DFT (PBEsol) gives the (1 1 0) surface of tetragonal C2TaTi [P4/mmm] (8.8 Å slab) a density of states within about 0.2 eV of the Fermi level of 0.222 states/eV per atom.
DFT (PBEsol) predicts that tetragonal BaO12PbSn4Sr2 [P4/mmm] (remark: doubtful) has a hole mass (harmonic mean over directions) of 1.096 m_e.